{"compound": "Mg2 S3 Te1 Zn2", "space_group": "No. 156", "method": "DFT-HSE06", "lowest optical phonon at the zone centre (negative if imaginary) [cm⁻¹]": 40.79}